At the transition-state theory on optB88-vdW//r²SCAN+rVV10 level, the reaction O-[C3H9Si]* + Hf(NO3)4 → O-Hf(NO3)3* + [C3H9Si]NO3 at a full inhibitor layer of (dimethylamino)trimethylsilane (bound by SiMe3(NMe2) + H* → SiC3H9* + C2H7N; 2.5 per nm²) on a-HfO₂ (6.7 OH/nm²) (1.19 nm² cell, gas at 10 Pa) (remark: not checked against measurements; one patch of a glass that a learned potential made; with estimated vibrations) shows a log10 of the rate constant of the reaction from the adsorbed state in s⁻¹ (250 °C) of -7.5.